MoOBr4 adsorbed on the Mo(321) surface by r²SCAN+rVV10//rev-vdW-DF2 (remark: the same calculation in rev-vdW-DF2 missed its lab check; some starts fell apart, so it may be short-lived) -> adsorption energy ΔE_ads (exothermic negative) -7.34 eV, ΔEf [Mo(s), HBr(g), H2O(g), H2(g) reference] -8.30 eV
hydroxylated m-HfO2(001) with 7.6 bridging OH groups per nm², reaction O-H* + O-Hf(NMe2)3* → (O)2Hf(NMe2)2* + HNMe2 (later ligand exchange; following O-H* + Hf(NMe2)4 → O-Hf(NMe2)3* + HNMe2; the grafted Hf is bonded to two O and one OH of the surface), 1.06 nm² cell by ωB97M-V//r²SCAN+rVV10 (remark: r2SCAN+rVV10 missed its lab check on barriers) -> activation energy barrier (Ea) 0.59 eV, activation energy of the reverse reaction starting from the adsorbed products 1.29 eV, maximum uphill energy along the full pathway through desorption, from any state to any later one 1.41 eV